{"compound": "Al2O3 in the amorphous state", "system": "one Kr atom, diffusion bottleneck of a single cell, in an Al5O5 ring, centered 1.26 Å from the closest atom of the guest-free glass, closest contact d(Kr–O) = 2.41 Å", "method": "r2SCAN on r2SCAN+rVV10 geometries", "remark": "not checked against measurements; a learned potential made the glass; bonds of the glass change", "overall permeation barrier along the optimal minimum-energy path (MEP) through the glass, referenced to the isolated gas species [eV]": 6.48, "diffusion activation energy ED (maximum along the most favourable pathway through the glass, measured from the most stable site) [eV]": 4.44}
{"compound": "amorphous 2:2:1 indium-gallium-zinc oxide", "system": "H atom (of a hydroxyl; nearest O at 0.970 and 2.11 Å; its O has Zn at 2.04 Å (which has 5 O), In at 2.23 Å (6 O), In at 2.38 Å (7 O)) at interstitial H (charge +1; as a hydroxyl; nearest metals In at 2.5 Å, In at 2.7 Å, In at 2.7 Å, In at 2.7 Å and Zn at 2.7 Å)", "method": "HSE06 on r2SCAN geometries", "remark": "such values missed their lab check, which had only other elements; a learned potential made the glass; includes a lasting rearrangement of the glass", "²H quadrupole coupling constant C_Q [MHz]": 0.280, "quadrupolar asymmetry": 0.05}
{"compound": "AlSb", "space_group": "F-43m", "system": "H on Sb's site", "method": "HSE", "remark": "spin-orbit coupling matters here, and is left out", "(2+/0) level relative to the valence band maximum [eV]": 0.49, "(2+/0) level's depth below the conduction band minimum [eV]": 1.27, "(0/2-) level relative to the valence band maximum [eV]": 0.96, "(0/2-) level's depth below the conduction band minimum [eV]": 0.79}
{"compound": "gaseous [Mo(OEt)5]2", "method": "PBE0-D3(BJ)", "remark": "a ground state's spin is unsure", "dipole moment μ [D]": 0.05, "E_HOMO [eV]": -5.51, "calculated HOMO-LUMO energy gap [eV]": 3.44, "zero-point energy (ZPE) [kJ/mol]": 1857.5, "S°(298 K) [J/(mol K)]": 1092, "strongest IR band position (harmonic) [1/cm]": 1148}
{"compound": "wurtzite GaN with Mg on 25% of the cation sites and Si on 25% of the cation sites", "system": "stress-free, one quasi-random Ga24Mg12Si12N48 cell", "method": "HSE06 on r2SCAN+rVV10 geometries", "remark": "this method missed its lab check", "calculated bandgap (counting any defect levels) [eV]": 3.24}
{"compound": "InGaZnO4 in the amorphous state", "system": "H atom (neighbours In at 1.78 Å (which has 3 O), In at 2.14 Å (5 O); nearest O at 2.66 and 2.81 Å) at an O vacancy holding two H (charge 0; as two H on metals; the missing O was bonded to 3 In and 1 Zn; nearest metals In at 2.1 Å, In at 2.3 Å, Zn at 2.3 Å, In at 2.4 Å and Zn at 2.9 Å)", "method": "r²SCAN", "remark": "such values missed their lab check, which had only other elements; a learned potential made the glass; includes a lasting rearrangement of the glass", "²H quadrupole coupling constant C_Q [MHz]": 0.058, "quadrupolar asymmetry": 0.15}
{"compound": "Ir", "space_group": "Fm-3m", "system": "Al-N pair (Al on Ir's site and interstitial N), 108-site supercell, 3.24 Å apart, sharing 2 host neighbours, N beside 4 Ir", "method": "r²SCAN", "relaxation volume change ΔV_rel on pairing [Å3]": 0.1, "maximum host-atom displacement [Å]": 0.25, "net Bader charge of aluminum [e]": 2.22, "shortest Al-Ir interatomic distance [Å]": 2.69, "Al off-site displacement [Å]": 0.03, "net Bader charge of nitrogen [e]": -0.86}
{"compound": "Cu4 adsorbed on NH2-terminated α-cristobalite SiO2(101) with 4.9 groups per nm²", "system": "adsorption only, no surface reaction", "method": "HSE06+D3(BJ)//r2SCAN+rVV10", "remark": "the same calculation in r2SCAN+rVV10 missed its lab check; may include a change of the surface itself; the surface is metastable, as it has a lower form; the flat form isn't level", "energy of the heaped or upright form less the flat-lying form [eV]": 0.06}
{"compound": "intermediate in the aqueous oxidation of the Si-Si bond of SiH(OH)-SiH2 in the ring SiH(OH)(SiH2)3 (a cluster model of amorphous silicon) by HO2⁻", "system": "3 further explicit waters, etchant at 1 mol/L, multistep oxidation; at this point: adduct", "method": "B3LYP-D4/C-PCM", "d(Si–Si) for the bond to the leaving group [Å]": 2.568}
{"compound": "amorphous In-Ga mixed oxide with a molar In-to-Ga ratio of 1:1", "system": "In atom (bonded to 5 O; 3.35 Å from the defect) at interstitial H (charge +1; as a hydroxyl; nearest metals In at 2.7 Å, In at 2.7 Å, In at 2.9 Å, Ga at 2.9 Å and In at 3.0 Å)", "method": "HSE06 on r2SCAN geometries", "remark": "such values missed their lab check, which had only other elements; a learned potential made the glass", "C_Q(¹¹⁵In) [MHz]": 245}
{"compound": "tetragonal (P42/nmc) HfO2 with La on 12.5% of the cation sites and compensating vacancies on 3.12% of the O sites, with the dopants clustered on neighbouring sites", "system": "no external stress, supercell composition Hf28La4O62", "method": "r2SCAN+rVV10", "remark": "the tetragonal cell is distorted, and is tetragonal only on average", "mass density [g cm⁻³]": 9.848, "effective IR-active phonon frequency [1/cm]": 256}
{"compound": "O vacancy near the amorphous Al2O3/β-Ga2O3(-201) interface", "system": "3.1 Å into the β-Ga2O3 from interface 2, at a site bonded to 3 Ga", "method": "TASK", "remark": "one site in one model; a metastable level in HSE06; the same calculation in HSE06 missed its lab check", "(+2/+1) defect level above EV of β-Ga2O3 [eV]": 2.69, "(+1/0) defect level above EV of β-Ga2O3 [eV]": 2.48}
{"compound": "β-Si3N4(0001) with 6.0 OH and 6.0 NH per nm²", "system": "bis(tert-butylimido)bis(dimethylamido)molybdenum adsorbed, 1.50 nm² cell", "method": "optB88-vdW//r2SCAN+rVV10", "remark": "not checked against measurements; the slab has a lower form", "E_ads of the molecule (negative = bound) [eV]": -1.31}
{"compound": "Ga2O3 in the amorphous state", "system": "O atom (bonded to 3 Ga; 2.38 Å from the defect) at interstitial H (charge -1; as a hydroxyl; nearest metals Ga at 2.4 Å, Ga at 2.4 Å, Ga at 2.8 Å, Ga at 3.0 Å and Ga at 3.3 Å)", "method": "LAK on r2SCAN geometries", "remark": "such values missed their lab check; a learned potential made the glass; metals trap two of the electrons, and in HSE06 such forms are almost never as stable as charge +1; includes a lasting rearrangement of the glass", "¹⁷O NMR quadrupolar coupling parameter C_Q [MHz]": 5.19}
{"compound": "nitrogen vacancy (V_N) in the vicinity of the Al2O3/Al0.25Ga0.75N(0001) interface", "system": "Ga-face (0001) Al0.25Ga0.75N/Al2O3 interface 1, 1.5 Å on the Al0.25Ga0.75N side, bonded to 1 Al + 3 Ga", "method": "HSE", "remark": "one site in one model; one charge is only metastable; this method missed its lab check", "(-2/-3) charge transition level above the VBM of amorphous Al2O3 [eV]": 4.52, "(-2/-3) charge transition level below the CBM of amorphous Al2O3 [eV]": 0.92}
{"compound": "gas-phase reaction SnF4 + NH3 → SnF3(NH2) + HF", "method": "ωB97M-V//PBE0-D3(BJ)", "remark": "not checked against measurements; the saddle lies below the separated products; the reactants first form a complex; the barrier from the reactants' complex may be much higher", "ΔH^‡ at 298 K for one step, referenced to isolated reactants [kJ/mol]": -6.5, "ΔG‡ (298 K, 1 bar), one step, relative to separated reactants [kJ/mol]": 35, "ΔG‡ (500 K, 1 bar), one step, relative to separated reactants [kJ/mol]": 64, "ΔG‡ (700 K, 1 bar), one step, relative to separated reactants [kJ/mol]": 93}
{"compound": "TaP (tantalum phosphide)", "space_group": "I41md, no. 109", "system": "isolated 1.14 nm thick (001) slab, asymmetric slab of 8 atomic layers, Ta-terminated top surface, 300 K, transport along the higher-conductivity in-plane <100> direction", "method": "PBEsol + non-self-consistent spin-orbit coupling on rescaled r2SCAN geometries", "remark": "not checked against measurements; functionals differ widely on its moments", "Sharvin conductance per unit width with EF shifted by -0.2 eV [G₀/nm]": 7.80, "Sharvin conductance per unit width with EF shifted by -0.1 eV [G₀/nm]": 9.28, "Sharvin conductance per unit width with EF shifted by +0.1 eV [G₀/nm]": 8.55, "Sharvin conductance per unit width with EF shifted by +0.2 eV [G₀/nm]": 7.00}
{"compound": "clean copper (111) surface", "system": "reaction NMe3 → C3H8N* + H* (by C-H scission; NMe3 = trimethylamine), A = 0.88 nm² per cell", "method": "rev-vdW-DF2//r2SCAN+rVV10", "remark": "r2SCAN+rVV10 missed its lab check on barriers", "Ea from the adsorbed state [eV]": 1.11, "ETS relative to the separated reactants [eV]": 0.31}
{"compound": "gas-phase reaction SiF2(CH3)2 → SiF2CH3 + CH3", "method": "optB88-vdW//PBE0-D3(BJ)", "enthalpy of reaction at 298 K [kJ/mol]": 383.4}
{"compound": "Ge (Fd-3m) substitutionally doped with 1.4×10²¹ cm⁻³ B (3.12 at.%)", "system": "neutral dopants in a periodic supercell, undoped r2SCAN lattice parameters, without SOC, CBM taken at L", "method": "HSE06 on r2SCAN geometries", "remark": "this method missed its lab check; the band edge that is followed isn't the host's outermost in this method", "calculated band gap change of the undoped host at the same hole concentration in a jellium background [eV]": -0.017}
{"compound": "antipolar orthorhombic (Pbca) ZrO2 with Sr on 3.12% of the cation sites and compensating vacancies on 1.56% of the O sites", "system": "clamped to the polar phase's (001) plane at -1% biaxial strain, in its own lowest orientation, one quasi-random Zr31SrO63 cell", "method": "r2SCAN+rVV10", "remark": "not checked against measurements", "smallest pseudocubic lattice constant [Å]": 5.015, "second-longest pseudocubic lattice parameter [Å]": 5.134, "maximum pseudocubic lattice parameter [Å]": 5.229}
{"compound": "amorphous 1:3:2 indium-gallium-zinc oxide", "system": "Ga atom (bonded to 4 O; 3.64 Å from the defect) at interstitial H (charge -1; as H on metal; nearest metals Zn at 1.8 Å, In at 1.8 Å, Ga at 2.6 Å, Zn at 2.9 Å and Zn at 3.0 Å)", "method": "r²SCAN", "remark": "not checked against measurements; a learned potential made the glass; usually not the lowest form at this charge; without the cell's charged background, about 0.2 eV higher per unit of positive charge; with the core hole its sign may differ", "Ga 1s XPS binding energy shift (initial-state approximation) referenced to the mean of all Ga sites in the defect-free film [eV]": 0.06, "defect-induced initial-state shift in the Ga 1s binding energy of the same atom [eV]": -0.03}
{"compound": "TiSi2 (titanium disilicide)", "space_group": "Fddd, no. 70", "system": "a < b < c", "method": "RPBE on rescaled r2SCAN geometries", "remark": "not checked against measurements", "area-normalised bulk conductance in the ballistic limit ([001] direction, 300 K) [×10¹⁵ S/m²]": 0.528}
{"compound": "GaHf2", "space_group": "I4/mcm, no. 140", "system": "DFT-r2SCAN optimised crystal structure", "method": "GGA-PBEsol", "⟨vF⟩ [×10⁵ m/s]": 4.04}